DFT results

| Compound | Space group | Case | Method | Remark | Orientationally averaged effective hole mass (harmonic average) [mₑ] |
|---|---|---|---|---|---|
| ordered Ge0.25Si0.75O2 | P-4, No. 81 | +3% uniaxial deformation along [100] | GLLB-SC | doubtful | 4.718 |